Computed values

Formula & Case & Functional & Remark & Average ion-clamped dielectric constant ε$_∞$ \\
\hline
Sr/Ta co-substituted Hf$_{0.5}$Zr$_{0.5}$O$_2$ (monoclinic, P21/c) with cation fractions of 3.12% and 6.25%, respectively & stress-free, one quasi-random Zr15Hf14Ta2SrO64 cell & LDA & not checked against measurements & 5.19 \\
Ge-alloyed polar Pca2₁ Hf$_{0.75}$Zr$_{0.25}$O$_2$ with Ge on 6.25% of cation sites & stress-free, one quasi-random Hf23Zr7Ge2O64 cell & HSE06 & not checked against measurements & 4.43 \\